First-principles data

At the DFT-PBEsol level, the (010) surface of Cd3S2Se [Cc] (3.6 Å film) shows an ionisation energy of 5.7 eV.
At the DFT-PBEsol level, a thin (110)-oriented layer of Ti₄AgZn (approximately 8 Å thick, with Cu on the outermost Ag sites) (remark: doubtful: the cells may be in different spin or electronic states, so their differences needn't come from the stated change) shows a vacuum work function of 4.0 eV.
At the DFT-HSE06 level, a neutral Si vacancy defect (site 1 of 2) in In₂SiO₅ [P1̄] (32 atoms per supercell, pure elements as reference) shows an E_form of 15.0 eV.
According to MS-B86bl, antiperovskite Sr₃SnO [Pm3̄m] has a ΔEf of -1.5 eV per atom.